- Sr2HfPbO6 (Fm-3m): HSE06@PBE calculated direct band gap 4.364 eV